Computed values

Within rev-vdW-DF2, atomic N adsorbed on Si-terminated CoSi2(111) (remark: this method missed its lab check; the surface itself rearranges) is found to have a formation energy (against NH3(g) and H2(g)) of 1.24 eV. rhombohedral CaNi12B6 (space group R-3m) (at the r2SCAN equilibrium geometry) was studied in PBEsol + Boltzmann transport with a constant mean free path (remark: the same calculation in r2SCAN missed its lab check), where its ordinary weak-field Hall coefficient at 295 K (negative if electron-like) (field along a) equals -0.956 ×10⁻¹⁰ m³/C, its ordinary weak-field Hall coefficient at 295 K (negative if electron-like) (field along c) equals 0.398 ×10⁻¹⁰ m³/C and its ordinary weak-field Hall coefficient at 295 K (negative if electron-like) (averaged over directions) equals -0.505 ×10⁻¹⁰ m³/C. A P(Si)-P(Si) pair in β-Si3N4 (charge +1, spin 1/2, about C1 symmetry, nucleus: Si with 4 N at 1.73 to 1.76 Å, 2.94 Å from the atom with the most spin) was studied in HSE (remark: this charge is never the stable one; the isotropic part lacks core polarization), where its principal ²⁹Si hyperfine value (smallest in size) equals -20.2 MHz, its principal ²⁹Si hyperfine value (middle in size) equals -20.4 MHz and its principal ²⁹Si hyperfine value (largest in size) equals -22.9 MHz. A C atom (bonded to 3 H and O; one of 4 alike) of intact adsorbed Hf(OMe)4 on bare Mo(110) (coverage 0.89 per nm²) was studied in PBEsol ΔSCF on r²SCAN+rVV10 geometries (remark: its lab check passed, but had no case like this), where its core-level C 1s binding energy (from the Fermi level, calibrated to one measured line) equals 285.97 eV.